DFT results

Crystal & Symmetry & Case & Method & Remark & Energy relative to the I-4m2 structure [meV/atom] \\
\hline
aluminum niobate & I-4m2, No. 119 & initial space group Imm2 & LDA & doubtful: it includes the strain energy of another functional's geometry & 0.01 \\
TiGeO$_4$ & Cmmm, No. 65 & - & PBEsol & - & -33.97 \\
ZrSnO$_4$ (zirconium tin oxide) & C2/c, No. 15 & - & r²SCAN & - & -18.00 \\